{"formula": "AgNi6Au", "sg": "P4/mmm", "xc": "PET-OMat-S (machine-learned potential)", "E_f [eV per atom]": 0.15}
{"formula": "Au3Ag4Zn2In3", "sg": "P3m1", "xc": "DFT (r2SCAN)", "E_f [eV per atom]": 0.01}